{"formula": "reactant complex (RC) for the ligand-exchange reaction TaI5 + BH3 → TaHI4 + BH2I in the gas phase", "case": "singlet spin state", "xc": "ωB97M-V//ωB97X-D3(BJ)", "remark": "not checked against measurements", "enthalpy at 298 K relative to the separated reactants [kJ/mol]": -26.7}
{"formula": "the reactant complex of the gas-phase protolysis TaCl5 + N2H4 → Ta(NH2NH)Cl4 + HCl", "case": "singlet", "xc": "PW6B95-D3(BJ)//ωB97X-D3(BJ)", "remark": "not checked against measurements", "enthalpy at 298 K relative to the separated reactants [kJ/mol]": -120.6}
{"formula": "gas-phase Ni(CH2CHCH2)2 + Si2H6 ligand-exchange product complex before dissociation into NiH(CH2CHCH2) and CH2CHCH2SiH2SiH3", "case": "singlet spin state", "xc": "PW6B95-D3(BJ)//ωB97X-D3(BJ)", "remark": "not checked against measurements", "enthalpy at 298 K relative to the separated reactants [kJ/mol]": -13.5}
{"formula": "product complex of the gas-phase reaction Hf(CH3O)(MeCp)2(CH3) + SiH(NH2)3 → HfH(CH3O)(MeCp)2 + Si(CH3)(NH2)3", "case": "singlet; second reactant: a molecular model of a hydride on nitride; surface modeled: silicon nitride", "xc": "ωB97M-V//ωB97X-D3(BJ)", "remark": "not checked against measurements", "enthalpy at 298 K relative to the separated reactants [kJ/mol]": -55.1}
{"formula": "intermediate in the gas-phase formation of Sc(CH3)Cl2 and Al(CH3)2Cl from ScCl3 and Al(CH3)3 via ligand exchange", "case": "total spin 0, having both the existing and the new bonds", "xc": "ωB97M-V//ωB97X-D3(BJ)", "remark": "not checked against measurements", "enthalpy at 298 K relative to the separated reactants [kJ/mol]": -141.1}
{"formula": "reactant complex (RC) for the ligand-exchange reaction Rh(CH2CHCH2)3 + Al(CH3)3 → Rh(CH2CHCH2)2(CH3) + Al(CH2CHCH2)(CH3)2 in the gas phase", "case": "singlet spin state", "xc": "PBE0-D3(BJ)//ωB97X-D3(BJ)", "remark": "not checked against measurements", "enthalpy at 298 K relative to the separated reactants [kJ/mol]": -32.1}
{"formula": "an intermediate of the gas-phase ligand exchange CuI + AlCl3 → CuCl + AlCl2I", "case": "singlet, with both the old and the new bonds", "xc": "PW6B95-D3(BJ)//ωB97X-D3(BJ)", "remark": "not checked against measurements", "enthalpy at 298 K relative to the separated reactants [kJ/mol]": -151.9}
{"formula": "reactant complex of the gas-phase reaction Hf(CH3O)(MeCp)2(CH3) + HOSiH2OSiH2OH → Hf(OSiH2OSiH2OH)(CH3O)(MeCp)2 + CH4", "case": "singlet; second reactant: a molecular model of a pair of neighbouring silanols; surface modeled: silica", "xc": "r²SCAN-D4//ωB97X-D3(BJ)", "remark": "not checked against measurements", "enthalpy at 298 K relative to the separated reactants [kJ/mol]": -57.8}
{"formula": "GaF3···CH3OH precursor complex on the gas-phase protolysis pathway to Ga(CH3O)F2 + HF", "case": "singlet spin state", "xc": "r²SCAN-D4//ωB97X-D3(BJ)", "remark": "not checked against measurements", "enthalpy at 298 K relative to the separated reactants [kJ/mol]": -123.8}
{"formula": "post-reaction complex in the gas-phase reaction of CH3CH2SH with SiF(OSiH3)3 to give HF and Si(OSiH3)3(SCH2CH3)", "case": "singlet; second reactant: a molecular model of a fluoride; surface modeled: silica", "xc": "PBE0-D3(BJ)//ωB97X-D3(BJ)", "remark": "not checked against measurements", "enthalpy at 298 K relative to the separated reactants [kJ/mol]": 50.3}
{"formula": "the product complex of the gas-phase reaction Ru(dmpd)2 + Si(NH2)4 → Ru(NHSi(NH2)3)(dmpd) + Hdmpd", "case": "singlet; second reactant: a molecular model of an amino group; surface modeled: silicon nitride; Hdmpd: 2,4-dimethyl-1,3-pentadiene, dmpd: 2,4-dimethylpentadienyl", "xc": "PBE0-D3(BJ)//ωB97X-D3(BJ)", "remark": "not checked against measurements", "enthalpy at 298 K relative to the separated reactants [kJ/mol]": 64.9}
{"formula": "reactant complex (RC) of the oxidative addition Ni(PF3)3(g) + HCl(g) → NiHCl(PF3)3(g)", "case": "singlet spin state", "xc": "PW6B95-D3(BJ)//ωB97X-D3(BJ)", "remark": "not checked against measurements", "enthalpy at 298 K relative to the separated reactants [kJ/mol]": -31.1}
{"formula": "reactant complex (RC) for the ligand-exchange reaction TaBr5 + AlCl3 → TaBr4Cl + AlBrCl2 in the gas phase", "case": "singlet spin state", "xc": "r²SCAN-D4//ωB97X-D3(BJ)", "remark": "not checked against measurements", "enthalpy at 298 K relative to the separated reactants [kJ/mol]": -50.2}
{"formula": "gas-phase encounter complex of SiCl3(CH2CH2CH3) and Si(OCH3)(OSiH3)3 leading to SiCl2(OCH3)(CH2CH2CH3) and SiCl(OSiH3)3", "case": "singlet; second reactant: a molecular model of a methoxy group; surface modeled: silica", "xc": "ωB97M-V//ωB97X-D3(BJ)", "remark": "not checked against measurements", "enthalpy at 298 K relative to the separated reactants [kJ/mol]": -27.7}
{"formula": "reactant complex of the gas-phase ligand exchange Rh(C2H4)2Cp + AlCl3 → Rh(C2H4)2Cl + AlCpCl2", "case": "singlet spin state", "xc": "r²SCAN-D4//ωB97X-D3(BJ)", "remark": "not checked against measurements", "enthalpy at 298 K relative to the separated reactants [kJ/mol]": -102.2}
{"formula": "the reactant complex of the gas-phase reaction Ru(C2H5)Cp(CO) + Si(NH2)4 → RuH(NHSi(NH2)3)(C2H5)Cp(CO)", "case": "singlet; second reactant: a molecular model of an amino group; surface modeled: silicon nitride", "xc": "PW6B95-D3(BJ)//ωB97X-D3(BJ)", "remark": "not checked against measurements", "enthalpy at 298 K relative to the separated reactants [kJ/mol]": -54.9}
{"formula": "the product complex of the gas-phase ligand exchange MoF5 + Al(CH3)3 → Mo(CH3)F4 + Al(CH3)2F", "case": "doublet", "xc": "ωB97M-V//ωB97X-D3(BJ) (ωB97X-V for some structures)", "remark": "not checked against measurements", "enthalpy at 298 K relative to the separated reactants [kJ/mol]": -241.4}
{"formula": "reactant complex of the gas-phase reaction Hf(CH3O)(MeCp)2(CH3) + C6H5OH → Hf(OC6H5)(MeCp)2(CH3) + CH3OH", "case": "singlet; second reactant: a molecular model of a phenolic hydroxyl; surface modeled: an oxidised carbon mask, or a resist", "xc": "r²SCAN-D4//ωB97X-D3(BJ)", "remark": "not checked against measurements", "enthalpy at 298 K relative to the separated reactants [kJ/mol]": -40.0}
{"formula": "product complex of the gas-phase reaction Ru(C2H5)Cp(CO)2 + SiH(NH2)3 → RuH(C2H5)(CO)2 + Si(NH2)3(cyclo[CHCHCHCHCH])", "case": "singlet; second reactant: a molecular model of a hydride on nitride; surface modeled: silicon nitride", "xc": "ωB97M-V//ωB97X-D3(BJ)", "remark": "not checked against measurements", "enthalpy at 298 K relative to the separated reactants [kJ/mol]": 100.2}
{"formula": "the reactant complex of the gas-phase ligand exchange AlH(CH3)2 + BH3 → AlH2(CH3) + BH2CH3", "case": "singlet", "xc": "PW6B95-D3(BJ)//ωB97X-D3(BJ)", "remark": "not checked against measurements", "enthalpy at 298 K relative to the separated reactants [kJ/mol]": -182.8}
{"formula": "intermediate in the gas-phase formation of RhH(PF3)2 and SiHCl3 from RhCl(PF3)2 and SiH2Cl2 via ligand exchange", "case": "singlet, with only the breaking Rh–Cl and forming Rh–H bonds present among the reacting bonds", "xc": "PBE0-D3(BJ)//ωB97X-D3(BJ)", "remark": "not checked against measurements", "enthalpy at 298 K relative to the separated reactants [kJ/mol]": -97.3}
{"formula": "the reactant complex of the gas-phase ligand exchange Ir(C2H4)2Cp + AlCl3 → Ir(C2H4)2Cl + AlCpCl2", "case": "singlet", "xc": "ωB97M-V//ωB97X-D3(BJ)", "remark": "not checked against measurements", "enthalpy at 298 K relative to the separated reactants [kJ/mol]": -132.8}
{"formula": "intermediate of the gas-phase ligand exchange TiCpCl3 + AlH3 → TiHCpCl2 + AlH2Cl", "case": "total spin 0, having both the existing and the new bonds", "xc": "ωB97M-V//ωB97X-D3(BJ)", "remark": "not checked against measurements", "enthalpy at 298 K relative to the separated reactants [kJ/mol]": -89.1}
{"formula": "gas-phase ZrCl4 + Si2H6 ligand-exchange product complex before dissociation into ZrHCl3 and SiH3SiH2Cl", "case": "singlet spin state", "xc": "ωB97M-V//ωB97X-D3(BJ)", "remark": "not checked against measurements", "enthalpy at 298 K relative to the separated reactants [kJ/mol]": 81.9}